Computed values

HISS predicts that F on O's site in amorphous In-Ga-Zn oxide (In:Ga:Zn = 10:1:1) (at an O site originally bonded to Ga at 1.86 Å, In at 2.18 Å, In at 2.24 Å, In at 2.28 Å, Fermi level at the conduction band minimum, against ½F2 and ½O2) (remark: a learned potential made the glass; not checked against measurements; one site in one model) has an energy of formation for charge state -1 of 0.35 eV.
r2SCAN+SOC predicts that RbCu₄Se₃ (P4/mmm) (relaxed using the r2SCAN functional) has a vF (Fermi-surface average) of 3.26 ×10⁵ m/s.
r2SCAN+rVV10 gives the reaction Zn* + 2 F* + NMe3(g) → Zn vacancy + ZnF2(NMe3)(g) at a top Zn atom (originally bonded to 4 F and 1 O) on fluorinated ZnO(101̄0) in the wurtzite structure, 11.9×10¹⁴ F/cm² (1.34 nm² supercell) (remark: not checked against measurements; the surface is metastable, as it has a lower form) a total reaction energy per atom removed of 1.61 eV.
PBEsol gives wurtzite ZnO with In on 4.17% of the cation sites and compensating vacancies on 2.08% of the cation sites (stress-free, one quasi-random Zn45In2O48 cell, single domain) (remark: the same calculation in r2SCAN+rVV10 missed its lab check; the gap is narrow, which makes responses unsure) a d33 of 20.4 pm/V, a d31 of -8.3 pm/V, a d15 of -14.0 pm/V and a film piezoelectric modulus d33,f under substrate clamping, along c of 10.87 pm/V.
r2SCAN+rVV10//rev-vdW-DF2 predicts that the decomposition of adsorbed Al(N(CH₃)₂)Cl to adsorbed AlCl and N(CH₃)₂ on the Al/Ni termination of NiAl(110) (remark: this method puts whole depositions too far uphill) has a reaction energy with each species adsorbed separately of 0.95 eV.
HSE06 (relaxed in HSE06) gives an interstitial O₂ molecule in amorphous In-Ga-Zn oxide (In:Ga:Zn = 1:2:1) (at a site beside a void where it rests at charge 0 as a triplet O2 molecule, with O bonded to In at 2.59 Å, and O bonded to In at 2.45 Å, Fermi level at the conduction band minimum, against O2 gas) (remark: a learned potential made the glass; not checked against measurements, and a related check on crystals missed; without dispersion; one site in one model; includes a lasting rearrangement of the glass) an energy of formation for charge state -1 of -0.70 eV.
HSE06-D3(BJ)//r2SCAN+rVV10 predicts that the reaction Al* + F* + Hacac(g) → Al(acac)* + HF(g) at the added Al atom (originally bonded to 5 F) on (011̄2) face of α-AlF₃ after addition of one AlF₃ formula unit (1.92 nm² supercell) (remark: not checked against measurements; a state may be metastable) has a reaction energy for uptake of the ligand of -0.67 eV.
ωB97M-V//PBE0-D3(BJ) predicts that the gas-phase reaction GeCl3(OiPr) → GeHCl3 + Me2CO (remark: not checked against measurements) has a 298 K reaction enthalpy of 85.2 kJ mol⁻¹, a Gibbs energy change on reaction at 298 K and 1 bar of 33 kJ mol⁻¹, a Gibbs energy change on reaction at 500 K and 1 bar of -4 kJ mol⁻¹ and a Gibbs energy change on reaction at 700 K and 1 bar of -41 kJ mol⁻¹.